Computed values

Crystal & Space group & Case & Theory & Remark & ¹⁷⁷Hf A-tensor eigenvalue of smallest magnitude [MHz] & ¹⁷⁷Hf HFC principal value A$_{ii}$ (second largest in magnitude) [MHz] & ¹⁷⁷Hf HFC principal value A$_{ii}$ (greatest in magnitude) [MHz] \\
\hline
o-hafnium(IV) oxide & Pca2$_{1}$ & In$_{\mathrm{Hf}}$ defect, charge 0, spin 1/2, about C1 symmetry, nucleus: Hf with 7 O at 2.04 to 2.22 Å, 2.04 Å from the atom with the most spin & hybrid DFT (HSE06) & a lower, rearranged state exists; the electron may be partly the host's own; the isotropic part lacks core polarization & -23.5 & -25.1 & -26.1 \\